Computed values

With rev-vdW-DF2, we obtain for solid Re(C5H4I)(CO)3 (C5H4I has SMILES Ic1cc[cH-]c1) (crystal of discrete molecules, P212121, 4 f.u. per primitive cell) (remark: this method missed its lab check on differences between like compounds) a vibrational zero-point energy of the vapour relative to the solid of -2.3 kJ/mol. Calculations on solid Mg(C8H20N2)(hfac)2 (C8H20N2 has SMILES CCN(CC)CCN(C)C) (molecular solid, space group P21/c, 4 f.u. per primitive cell, ordered approximation to the disordered crystal) with rev-vdW-DF2 (remark: this method missed its lab check on differences between like compounds) yield a vibrational zero-point energy of the vapour relative to the solid of -2.0 kJ/mol. Calculations on the sublimation 1/2 Al2(C5H10N)2(Me)4(s) → AlC7H16N(g) (C5H10N has SMILES [NH-]C1CCCC1) (crystal of discrete molecules, P41212, 4 f.u. per primitive cell) with rev-vdW-DF2 (remark: this method missed its lab check on differences between like compounds) yield a vibrational zero-point energy of the vapour relative to the solid of -6.8 kJ/mol. With rev-vdW-DF2, we obtain for solid C15H30N3O6Sb (SMILES CCN(CC)C(=O)[O][Sb]([O]C(=O)N(CC)CC)[O]C(=O)N(CC)CC) (molecular solid crystallizing in R-3, primitive cell containing 2 formula units) (remark: this method missed its lab check on differences between like compounds) a vibrational zero-point energy of the vapour relative to the solid of -8.4 kJ/mol. With rev-vdW-DF2, we obtain for the sublimation Hf2(C6H15NSi)2(NMe2)4(s) → Hf2(C6H15NSi)2(NMe2)4(g) (C6H15NSi has SMILES CC(C)(C)[Si](C)(C)[N-2]) (molecular solid crystallizing in P21/c, primitive cell containing 2 formula units) (remark: this method missed its lab check on differences between like compounds) a vibrational zero-point energy of the vapour relative to the solid of -4.0 kJ/mol.